With r2SCAN+rVV10//rev-vdW-DF2, we obtain for B adatom on Ir(111) precovered with 21.3 B atoms per nm² (A = 1.03 nm²) (remark: the same calculation in rev-vdW-DF2 missed its lab check on clean surfaces; the search may have missed a lower arrangement of the layer) a formation energy relative to BH3(g) and H2(g) of -1.08 eV and a ΔΔE_ads vs. clean surface (positive = weaker binding) of 0.56 eV.